DFT results

Calculations on one H2O molecule in amorphous GeSe2 network with r2SCAN on r2SCAN+rVV10 geometries (remark: not checked against measurements; a learned potential made the glass; in some cells a lower path may be missing, or the top is approximate, as no saddle converged, or one of the path's saddles is unconfirmed, so the barrier may be too low) yield an energy barrier for permeation from the gas phase to the highest saddle point on the most favourable path through the glass, median across 5 simulation cells of 0.21 eV and a median diffusion barrier over 5 cells (highest point on the lowest-barrier path through the glass, relative to the lowest-energy site) of 0.58 eV.
Calculations on one NH3 molecule in borosilicate glass with an atomic ratio B:Si = 4:15 (modeled as Si30B8O72) with r2SCAN+rVV10 (remark: not checked against measurements; the glass is a bond-switching model; in some cells a lower path may be missing) yield an energy barrier for permeation from the gas phase to the highest saddle point on the most favourable path through the glass, median across 5 simulation cells of 0.54 eV, a ZPE-corrected Ea for permeation (energy maximum on the lowest-barrier route through the amorphous solid, relative to the free gaseous permeant, median of 5 cells) of 0.67 eV, a median diffusion barrier over 5 cells (highest point on the lowest-barrier path through the glass, relative to the lowest-energy site) of 1.60 eV and a median ZPE-corrected diffusion barrier over 5 cells, from the most stable site to the highest point of the easiest path through the amorphous network of 1.54 eV.
Calculations on one CO2 molecule in amorphous As2Se3 network with r2SCAN on r2SCAN+rVV10 geometries (remark: not checked against measurements; a learned potential made the glass; in some cells a lower path may be missing, or the top is approximate, as no saddle converged) yield an energy barrier for permeation from the gas phase to the highest saddle point on the most favourable path through the glass, median across 5 simulation cells of 1.25 eV and a median diffusion barrier over 5 cells (highest point on the lowest-barrier path through the glass, relative to the lowest-energy site) of 1.15 eV.
With PBE0-D3(BJ) on r2SCAN+rVV10 geometries, we obtain for one Ar atom in amorphous MgSiO3 network (at one cell's bottleneck, in a ring of 3 Mg, 3 Si and 6 O atoms, centred 1.05 Å from the nearest atom of the undisturbed glass, closest contact Ar to Mg 2.29 Å) (remark: not checked against measurements; a learned potential made the glass; bonds of the glass change; a lower path may be missing) a permeation barrier (highest point on the lowest-barrier path through the glass, relative to the free gas) of 3.68 eV and a migration barrier from the lowest-energy site to the highest saddle point on the most favorable path through the glass of 3.46 eV.
With PBE0-D3(BJ) on r2SCAN+rVV10 geometries, we obtain for one N2 molecule in amorphous Zr2Al2O7 (at one cell's bottleneck, centred 1.51 Å from the nearest atom of the undisturbed glass, closest contact N to O 2.17 Å) (remark: not checked against measurements; a learned potential made the glass; bonds of the glass change; for the intact gas, which may also react with the glass; the gas is partly an ion, which semilocal DFT favours; a lower path may be missing) a permeation barrier (highest point on the lowest-barrier path through the glass, relative to the free gas) of 5.85 eV and a migration barrier from the lowest-energy site to the highest saddle point on the most favorable path through the glass of 4.20 eV.
Calculations on one Kr atom in amorphous Y2Si2O7 (at one cell's bottleneck, in a ring of 4 Y, 2 Si and 6 O atoms, centred 1.39 Å from the nearest atom of the undisturbed glass, closest contact Kr to O 2.71 Å) with rev-vdW-DF2 on r2SCAN+rVV10 geometries (remark: not checked against measurements; a learned potential made the glass; bonds of the glass change; a lower path may be missing) yield a permeation barrier (highest point on the lowest-barrier path through the glass, relative to the free gas) of 4.74 eV and a migration barrier from the lowest-energy site to the highest saddle point on the most favorable path through the glass of 3.83 eV.
With r2SCAN on r2SCAN+rVV10 geometries, we obtain for one NH3 molecule in hydrogenated amorphous silicon carbonitride (SiCN:H) with 21% H (modelled as Si46N32C26H28) (at one cell's bottleneck, in a ring of 7 Si, 2 C and 5 N atoms, centred 1.33 Å from the nearest atom of the undisturbed glass, closest contact H to H 1.70 Å) (remark: not checked against measurements; the glass is a bond-switching model; bonds of the glass change; for the intact gas, which may also react with the glass; counted from a lower form of the glass; a lower path may be missing) a permeation barrier (highest point on the lowest-barrier path through the glass, relative to the free gas) of 2.89 eV and a migration barrier from the lowest-energy site to the highest saddle point on the most favorable path through the glass of 3.50 eV.
With r2SCAN on r2SCAN+rVV10 geometries, we obtain for one N2 molecule in amorphous Si40O70 cell representing SiOₓ at x = 1.75 (at one cell's bottleneck, in a ring of 7 Si and 7 O atoms, centred 1.9 Å from the nearest atom of the undisturbed glass, closest contact N to O 2.51 Å) (remark: not checked against measurements; the glass is a bond-switching model) a permeation barrier (highest point on the lowest-barrier path through the glass, relative to the free gas) of 1.48 eV and a migration barrier from the lowest-energy site to the highest saddle point on the most favorable path through the glass of 1.51 eV.